Simulation summary

Pb5S2Se3 [#12], Cu_i^0, 30-atom cell, from the pure elements | PBEsol | defect formation energy 1.26 eV
ZnCd2S2Te [#156], In_Cd (site 4 of 4), 6.25% In | HSE03 (remark: doubtful: a missing or small moment may come from starting with too little spin, or none) | M_tot per cell 0.000 μ_B | maximum local spin moment 0.000 μ_B
Cs2Tl3Cl5 [C2/m], (100) surface, 20.0 Å film | HSE06 | ionization energy 5.79 eV
Sn5SiGe6 [#1], Bi_Sn (next to 3 Ge and 1 Sn), 1 in 10 | r2SCAN | energy of substitution 0.75 eV
InPdCa2 [#123], Cd_In, 1 in 8 | PBEsol | energy of substitution 0.21 eV
(110) NbO surface [#221], 3.9 Å film | optB88-vdW | average DOS within approximately ±0.2 eV of the Fermi level 0.847 states/eV per atom
double perovskite OsLiBa2O6, V_Li^0, 40-atom cell | r²SCAN+rVV10 | average DOS within approximately ±0.4 eV of the Fermi level 0.469 states/eV per atom
CoIrSc2 [#225], V_Sc^0, 32-atom cell, from the pure elements | PBEsol | defect formation energy 4.26 eV
MgLaSi2 [I41/amd] | vdW-DF | average DOS within approximately ±0.4 eV of the Fermi level 0.273 states/eV per atom
Ni2SiO4 [#227], C_Si, 1 in 4 | HSE06 | theoretical largest eigenvalue gap in the neighborhood of the Fermi level 4.273 eV | theoretical occupied-unoccupied gap 4.273 eV | M_tot per cell 16 μ_B | maximum local spin moment 1.705 μ_B
GaInSTe [#160], ultrathin sheet, 2 layers | rVV10 | CBM effective mass 0.14 m₀
NiPd2Co5 [#160] | LDA | average DOS within approximately ±0.4 eV of the Fermi level 1.184 states/eV per atom | spin polarisation in the vicinity of the Fermi level -55.86 % | maximum local spin moment 1.697 μ_B
Mg2Zr4In9Pb [P1], far pair | HSE06 (remark: doubtful: it includes the strain energy of another functional's geometry) | defect–defect interaction energy (negative if attractive) -0.083 eV
YCoGe2 [Cmcm], (001) surface, 6.1 Å film | HSE06 (remark: doubtful: it includes the strain energy of another functional's geometry) | surface energy γ 1.31 J m-2
ε-TaN [#189] | rSCAN | average DOS within approximately ±0.4 eV of the Fermi level 0.090 states/eV per atom
MnFe4Co [P3m1], (11-20) surface, 7.3 Å film | PBEsol (remark: doubtful) | surface energy γ 3.38 J m-2